- NaSbO2 in C2/c: r2SCAN shifted to the HSE06 gap computed absorption onset relative to the band gap 0.41 eV, absorption threshold for vertical transitions at α = 10 μm⁻¹ 3.96 eV, α_direct at λ = 589 nm 0.00 per μm, theoretical maximum power conversion efficiency of a 0.5 μm thick solar cell from direct absorption 8.3 %
- ReBr3 in R-3m: r2SCAN+rVV10 shifted to the HSE06 gap computed absorption onset relative to the band gap 0.02 eV, absorption threshold for vertical transitions at α = 10 μm⁻¹ 1.51 eV, α_direct at λ = 589 nm 1.0 per μm, theoretical maximum power conversion efficiency of a 0.5 μm thick solar cell from direct absorption 30.6 %
- SrPbCdO4 in P2/m: r2SCAN shifted to the HSE06 gap computed absorption onset relative to the band gap 0.43 eV, absorption threshold for vertical transitions at α = 10 μm⁻¹ 3.11 eV, α_direct at λ = 589 nm 0.00 per μm, theoretical maximum power conversion efficiency of a 0.5 μm thick solar cell from direct absorption 10.2 %
- Sb2O2Se in I4/mmm: r2SCAN shifted to the HSE06 gap computed absorption onset relative to the band gap 0.96 eV, absorption threshold for vertical transitions at α = 10 μm⁻¹ 1.79 eV, α_direct at λ = 589 nm 16 per μm, theoretical maximum power conversion efficiency of a 0.5 μm thick solar cell from direct absorption 7.4 %
- CeNi(PO4)2 in P-3m1: r2SCAN+U shifted to the HSE06 gap computed absorption onset relative to the band gap 0.09 eV, absorption threshold for vertical transitions at α = 10 μm⁻¹ 2.46 eV, α_direct at λ = 589 nm 0.00 per μm, theoretical maximum power conversion efficiency of a 0.5 μm thick solar cell from direct absorption 14.9 %
- Ga2SeS2 in Cc: r2SCAN shifted to the HSE06 gap computed absorption onset relative to the band gap 0.15 eV, absorption threshold for vertical transitions at α = 10 μm⁻¹ 3.60 eV, α_direct at λ = 589 nm 0.00 per μm, theoretical maximum power conversion efficiency of a 0.5 μm thick solar cell from direct absorption 13.7 %
- TlAgCd2Cl8 in P2/m: r2SCAN+rVV10 shifted to the HSE06 gap computed absorption onset relative to the band gap 0.56 eV, absorption threshold for vertical transitions at α = 10 μm⁻¹ 3.43 eV, α_direct at λ = 589 nm 0.19 per μm, theoretical maximum power conversion efficiency of a 0.5 μm thick solar cell from direct absorption 11.3 %
- Cs2AgMnS4 in Fddd: r2SCAN+rVV10 shifted to the HSE06 gap computed absorption onset relative to the band gap 0.05 eV, absorption threshold for vertical transitions at α = 10 μm⁻¹ 1.43 eV, α_direct at λ = 589 nm 20 per μm, theoretical maximum power conversion efficiency of a 0.5 μm thick solar cell from direct absorption 29.8 %
- Th3PN3 in R-3: r2SCAN shifted to the HSE06 gap computed absorption onset relative to the band gap 0.14 eV, absorption threshold for vertical transitions at α = 10 μm⁻¹ 2.71 eV, α_direct at λ = 589 nm 7.5 per μm, theoretical maximum power conversion efficiency of a 0.5 μm thick solar cell from direct absorption 26.1 %
- Zr3Sn2Se8 in C2/m: r2SCAN+rVV10 shifted to the HSE06 gap computed absorption onset relative to the band gap 0.35 eV, absorption threshold for vertical transitions at α = 10 μm⁻¹ 1.61 eV, α_direct at λ = 589 nm 30 per μm, theoretical maximum power conversion efficiency of a 0.5 μm thick solar cell from direct absorption 21.1 %
- BaCdAsI in R-3m: r2SCAN+rVV10 shifted to the HSE06 gap computed absorption onset relative to the band gap 0.55 eV, absorption threshold for vertical transitions at α = 10 μm⁻¹ 1.97 eV, α_direct at λ = 589 nm 11 per μm, theoretical maximum power conversion efficiency of a 0.5 μm thick solar cell from direct absorption 17.8 %
- Li2Ba2NpS5 in C2/m: r2SCAN shifted to the HSE06 gap computed absorption onset relative to the band gap 0.09 eV, absorption threshold for vertical transitions at α = 10 μm⁻¹ 3.51 eV, α_direct at λ = 589 nm 0.00 per μm, theoretical maximum power conversion efficiency of a 0.5 μm thick solar cell from direct absorption 5.8 %
- Ca3HfZr2N6 in C2/m: r2SCAN shifted to the HSE06 gap computed absorption onset relative to the band gap 0.71 eV, absorption threshold for vertical transitions at α = 10 μm⁻¹ 2.26 eV, α_direct at λ = 589 nm 0.52 per μm, theoretical maximum power conversion efficiency of a 0.5 μm thick solar cell from direct absorption 12.4 %
- Na4Pm3PuS8 in R-3m: r2SCAN shifted to the HSE06 gap (remark: 4f levels left out) computed absorption onset relative to the band gap 0.29 eV, absorption threshold for vertical transitions at α = 10 μm⁻¹ 3.98 eV, α_direct at λ = 589 nm 0.00 per μm, theoretical maximum power conversion efficiency of a 0.5 μm thick solar cell from direct absorption 9.8 %
- BaIn2Te2S2 in Cccm: r2SCAN+rVV10 shifted to the HSE06 gap computed absorption onset relative to the band gap 0.30 eV, absorption threshold for vertical transitions at α = 10 μm⁻¹ 3.00 eV, α_direct at λ = 589 nm 0.00 per μm, theoretical maximum power conversion efficiency of a 0.5 μm thick solar cell from direct absorption 6.3 %
- LaY2N3 in C2/m: r2SCAN shifted to the HSE06 gap computed absorption onset relative to the band gap 0.13 eV, absorption threshold for vertical transitions at α = 10 μm⁻¹ 1.38 eV, α_direct at λ = 589 nm 18 per μm, theoretical maximum power conversion efficiency of a 0.5 μm thick solar cell from direct absorption 28.5 %
- ZnIn2SnAs4 in I-42m: r2SCAN+rVV10 shifted to the HSE06 gap computed absorption onset relative to the band gap 0.07 eV, absorption threshold for vertical transitions at α = 10 μm⁻¹ 1.97 eV, α_direct at λ = 589 nm 13 per μm, theoretical maximum power conversion efficiency of a 0.5 μm thick solar cell from direct absorption 16.2 %
- AgHg2NpO6 in P-1: r2SCAN+rVV10 shifted to the HSE06 gap computed absorption onset relative to the band gap 0.14 eV, absorption threshold for vertical transitions at α = 10 μm⁻¹ 2.86 eV, α_direct at λ = 589 nm 1.0 per μm, theoretical maximum power conversion efficiency of a 0.5 μm thick solar cell from direct absorption 19.9 %
- Cs3USe4 in P2/c: r2SCAN+rVV10 shifted to the HSE06 gap computed absorption onset relative to the band gap 0.17 eV, absorption threshold for vertical transitions at α = 10 μm⁻¹ 2.49 eV, α_direct at λ = 589 nm 0.77 per μm, theoretical maximum power conversion efficiency of a 0.5 μm thick solar cell from direct absorption 19.4 %
- AcUS4 in C2/c: r2SCAN+rVV10 shifted to the HSE06 gap computed absorption onset relative to the band gap 0.12 eV, absorption threshold for vertical transitions at α = 10 μm⁻¹ 3.10 eV, α_direct at λ = 589 nm 0.00 per μm, theoretical maximum power conversion efficiency of a 0.5 μm thick solar cell from direct absorption 10.4 %
- RbGeH in P2_1/m: r2SCAN+rVV10 shifted to the HSE06 gap computed absorption onset relative to the band gap 0.13 eV, absorption threshold for vertical transitions at α = 10 μm⁻¹ 1.82 eV, theoretical maximum power conversion efficiency of a 0.5 μm thick solar cell from direct absorption 27.9 %
- K2AsP2 in Fmmm: r2SCAN+rVV10 shifted to the HSE06 gap computed absorption onset relative to the band gap 0.21 eV, absorption threshold for vertical transitions at α = 10 μm⁻¹ 1.81 eV, α_direct at λ = 589 nm 27 per μm, theoretical maximum power conversion efficiency of a 0.5 μm thick solar cell from direct absorption 26.9 %
- TlTbS2 in R-3m: r2SCAN+rVV10 shifted to the HSE06 gap (remark: 4f levels left out) computed absorption onset relative to the band gap 1.09 eV, absorption threshold for vertical transitions at α = 10 μm⁻¹ 3.73 eV, α_direct at λ = 589 nm 0.00 per μm, theoretical maximum power conversion efficiency of a 0.5 μm thick solar cell from direct absorption 1.7 %
- RbUO3I in P21/m: r2SCAN shifted to the HSE06 gap+SOC computed absorption onset relative to the band gap 0.00 eV, absorption threshold for vertical transitions at α = 10 μm⁻¹ 2.47 eV, α_direct at λ = 589 nm 0.00 per μm, theoretical maximum power conversion efficiency of a 0.5 μm thick solar cell from direct absorption 18.2 %
- Sr2SnSe3 in C2/c: r2SCAN+rVV10 shifted to the HSE06 gap computed absorption onset relative to the band gap 0.08 eV, absorption threshold for vertical transitions at α = 10 μm⁻¹ 2.34 eV, α_direct at λ = 589 nm 0.00 per μm, theoretical maximum power conversion efficiency of a 0.5 μm thick solar cell from direct absorption 17.3 %
- Ca3SnS4 in P4/mmm: r2SCAN shifted to the HSE06 gap computed absorption onset relative to the band gap 0.02 eV, absorption threshold for vertical transitions at α = 10 μm⁻¹ 1.72 eV, α_direct at λ = 589 nm 18 per μm, theoretical maximum power conversion efficiency of a 0.5 μm thick solar cell from direct absorption 24.0 %
- K2As3 in Fmmm: r2SCAN+rVV10 shifted to the HSE06 gap computed absorption onset relative to the band gap 0.05 eV, absorption threshold for vertical transitions at α = 10 μm⁻¹ 1.43 eV, α_direct at λ = 589 nm 28 per μm, theoretical maximum power conversion efficiency of a 0.5 μm thick solar cell from direct absorption 24.3 %
- Na3NbBr7 in Cm: r2SCAN+rVV10 shifted to the HSE06 gap computed absorption onset relative to the band gap 0.12 eV, absorption threshold for vertical transitions at α = 10 μm⁻¹ 3.14 eV, α_direct at λ = 589 nm 0.049 per μm, theoretical maximum power conversion efficiency of a 0.5 μm thick solar cell from direct absorption 7.6 %
- AuGe(PO4)2 in C2/m: r2SCAN shifted to the HSE06 gap computed absorption onset relative to the band gap 0.15 eV, absorption threshold for vertical transitions at α = 10 μm⁻¹ 2.27 eV, α_direct at λ = 589 nm 0.00 per μm, theoretical maximum power conversion efficiency of a 0.5 μm thick solar cell from direct absorption 13.9 %
- KBaUS4 in I4mm: r2SCAN+rVV10 shifted to the HSE06 gap computed absorption onset relative to the band gap 0.29 eV, absorption threshold for vertical transitions at α = 10 μm⁻¹ 2.85 eV, α_direct at λ = 589 nm 0.00 per μm, theoretical maximum power conversion efficiency of a 0.5 μm thick solar cell from direct absorption 12.6 %
- GeVI4 in C2/m: r2SCAN+U+rVV10 shifted to the HSE06 gap computed absorption onset relative to the band gap 0.24 eV, absorption threshold for vertical transitions at α = 10 μm⁻¹ 3.08 eV, α_direct at λ = 589 nm 0.00 per μm, theoretical maximum power conversion efficiency of a 0.5 μm thick solar cell from direct absorption 6.4 %
- CoV2O6 in P21/c: r2SCAN+U shifted to the HSE06 gap computed absorption onset relative to the band gap 0.01 eV, absorption threshold for vertical transitions at α = 10 μm⁻¹ 2.75 eV, α_direct at λ = 589 nm 0.00 per μm, theoretical maximum power conversion efficiency of a 0.5 μm thick solar cell from direct absorption 10.0 %